Calculated properties

Within r²SCAN, Co2 Nb1 Ni1 Si5 (space group P3m1) (using the HfCo$_2$NiSi$_5$ cell parameters) is found to have a mean nearest-neighbour (NN) spacing of 2.336 Å and a mean distance d$_{avg}$ of the 10 nearest atoms from the Nb site of 2.648 Å.